{"compound": "NiCl2 (10-14) surface", "system": "reaction Ni(OCH3)* + Cl* + CH3OH(g) → Ni(OCH3)2* + HCl(g) at a top Ni atom (originally bonded to 5 Cl), 1.44 nm² supercell", "method": "RPBE//r²SCAN+rVV10", "remark": "not checked against measurements", "reaction energy of the ligand's uptake [eV]": 0.74}
{"compound": "amorphous mixed oxide of indium, gallium and zinc in the atomic proportions 10:1:1", "system": "In atom (bonded to 5 O at 2.11 to 2.23 Å), quenched sample no. 1, free of defects", "method": "r²SCAN", "remark": "such values missed their lab check, which had only other elements; a learned potential made the glass", "quadrupole coupling C_Q of ¹¹⁵In [MHz]": 180, "field-gradient asymmetry η": 0.64}
{"compound": "gaseous Ir(N2)", "system": "name: (dinitrogen)iridium", "method": "PBE0-D3(BJ)//ωB97X-D3(BJ)", "remark": "not checked against measurements; includes a large, rough spin-orbit shift; a ground state's spin is unsure", "adiabatic electron affinity [eV]": 1.16, "anion vertical detachment energy [eV]": 1.16}
{"compound": "P21/c-phase HfO2 with 12.5% of the cation sites taken by Y and 6.25% of the anion sites taken by F", "system": "fully relaxed, single Hf28Y4O60F4 SQS", "method": "r²SCAN", "remark": "not checked against measurements", "energy relative to the polar Pca21 phase [meV per formula unit]": -52.8}
{"compound": "amorphous mixed oxide of indium, gallium and zinc in the atomic proportions 4:2:3", "system": "O atom (neighbours In at 2.05 Å (which has 5 O), In at 2.06 Å (5 O), In at 2.14 Å (5 O); 2.54 Å from the defect) at an O vacancy holding one H (charge -1; as H on metal; the missing O was bonded to 3 In and 1 Zn; nearest metals In at 1.9 Å, In at 2.2 Å, In at 2.2 Å, In at 2.4 Å and Zn at 2.9 Å)", "method": "r²SCAN ΔSCF", "remark": "not checked against measurements; a learned potential made the glass; it may ionize in a larger cell; metals trap two of the electrons, and in HSE06 such forms are almost never as stable as charge +1; without the cell's charged background, about 0.2 eV higher per unit of positive charge", "core-level O 1s binding-energy shift (relative to its element's mean in the defect-free film) [eV]": -1.69}
{"compound": "α-Al2O3", "space_group": "R-3c", "system": "Rh at an interstitial site (Rh_i), spin state with total moment 2 μB for defect charge +1 and 1 μB for defect charge 0", "method": "r²SCAN", "remark": "this method missed its lab check", "transition level above valence band (+1/0) [eV]": 4.83, "transition level below conduction band (+1/0) [eV]": 2.32}
{"compound": "an Al dangling bond (backed by three N) near the interface of Si3N4 on the polar faces of Al0.25Ga0.75N", "system": "0.7 Å into the Al0.25Ga0.75N from interface 1, the metal face, (0001), of Al0.25Ga0.75N against Si3N4, Fermi level at the VBM of Al0.25Ga0.75N, against H2 molecules", "method": "HSE06", "remark": "one site in one model; not checked against measurements", "formation energy from the H-passivated site (charge +1) [eV]": -1.86, "formation energy from the H-passivated site (charge 0) [eV]": 1.34, "formation energy from the H-passivated site (charge -1) [eV]": 5.34}
{"compound": "bare Ru(0001)", "system": "C atom (bonded to 2 H, N and C) of intact adsorbed BuNH2, coverage 0.99 per nm²", "method": "r²SCAN+rVV10", "bond length C-H [Å]": 1.10, "bond length C-N [Å]": 1.48, "bond length C-C [Å]": 1.51, "height above the adsorbate-free surface's top heavy atom [Å]": 3.1}